DFT results

We ran r2SCAN+U on Mo$_2$O$_{11}$V$_2$ in Pmn2$_1$, no. 31 and found that its static dielectric constant is 38.3. When BaCr2P2 in I4/mmm is calculated with r²SCAN, the formation energy is -0.84 eV per atom. We ran r²SCAN on MgTi5N6 in C2/m and found that its formation energy is -1.84 eV per atom. When C$_4$Ti$_5$V (11-2) in C2/m, no. 12 is calculated with r²SCAN, the surface energy is 1.83 J/m².